Calculated properties

Task: estimate the r2SCAN result for Ni6SnSb (P-3m1, No. 164) (periodic 2/2 multilayer).
Answer: DOS within ~0.4 eV of E_F 0.745 states/eV per atom

Task: estimate the PBEsol result for Sr2AgHgBi2 (P3m1, No. 156) (periodic 2/2 multilayer).
Answer: DOS within ~0.4 eV of E_F 0.305 states/eV per atom, arithmetic mean of the Voigt and Reuss shear moduli 16.25 GPa, aggregate Young's modulus Y (VRH) 42.34 GPa, Poisson's ratio (Hill) 0.303, polycrystalline P-wave velocity 2.645 km s⁻¹ and aggregate shear-wave velocity V_S 1.406 km s⁻¹

Task: estimate the r2SCAN result for Mg5Y (Cmmm, No. 65).
Answer: DOS within ~0.4 eV of E_F 0.560 states/eV per atom

Task: estimate the r2SCAN result for β-Cr2N.
Answer: DOS within ~0.4 eV of E_F 1.023 states/eV per atom

Q: What does r2SCAN give for AgLaPdPtAl2 (P2/m, No. 10) (periodic 1/1 multilayer)?
A: The DOS within ~0.4 eV of E_F is 0.484 states/eV per atom.

Task: estimate the HISS result for LaZr2Si (Cmcm, No. 63).
Answer: DOS within ~0.4 eV of E_F 0.847 states/eV per atom

Task: estimate the HSE06 result for AgAuCu2Co2Sn2 (Pmmm) (1 + 1 superlattice).
Answer: DOS within ~0.4 eV of E_F 0.390 states/eV per atom

Task: estimate the PBEsol result for Cu2TlInSe4 (I-4, No. 82) (periodic 1/1 multilayer).
Answer: DOS within ~0.4 eV of E_F 0.161 states/eV per atom

Q: What does r2SCAN give for B8 AlAs?
A: The DOS within ~0.4 eV of E_F is 0.188 states/eV per atom.

Task: estimate the r2SCAN result for Pt5Sn (Cmmm).
Answer: DOS within ~0.4 eV of E_F 0.754 states/eV per atom

Task: estimate the HSE06 result for Hf2GaC (R-3m, No. 166).
Answer: DOS within ~0.4 eV of E_F 0.225 states/eV per atom

Task: estimate the HSE12s result for Au4AgIn (Cmmm, No. 65).
Answer: DOS within ~0.4 eV of E_F 0.239 states/eV per atom